[MACE-MPA-0+D3(BJ) (machine-learned potential)] Ge2HfO8Sn [Cmm2, orthorhombic], +1.5% (001) biaxial strain: V/N = 11.2 Å3/atom
[PET-OMat-S+D3(BJ) (machine-learned potential)] AsBrMg2 [R3m, rhombohedral]: V/N = 27.9 Å3/atom